| crystal | symmetry | system | method | result |
|---|---|---|---|---|
| tetragonal GaSnTe2 | P4/mmm, no. 123 | - | rev-vdW-DF2 | density of states within about 0.2 eV of the Fermi level 0.547 states/eV per atom; mean Fermi velocity 5.990 10⁵ m/s |
| orthorhombic ordered Ta0.25Nb0.75N | Pmm2, no. 25 | neutral niobium vacancy defect (VNb) (site 2 of 3), simulation box of 32 atoms | GGA-PBEsol | mean outward shift of the defect site's first shell of neighbours 0.069 Å; largest shift of a host atom 0.094 Å |
| NiFe | - | (101) film, about 10 Å thick ({111} on the underlying cubic axes), with Mn for the outermost Fe | r²SCAN | density of states within about 0.2 eV of the Fermi level 0.633 states/eV per atom; spin polarisation near the Fermi level -51.91 %; largest spin moment on one atom 3.762 μB |
| monoclinic ordered Hf0.8Ti0.2Se2 | C2/m, no. 12 | bismuth replacing hafnium (BiHf) (site 2 of 2), x_Bi = 12.5% | PBE+D3(BJ) | lattice constant a 32.25 Å; lattice constant b 3.718 Å; lattice constant c 5.965 Å; mean distance from the doped site to its 6 nearest neighbours 2.854 Å; change in volume per atom 1.629 % |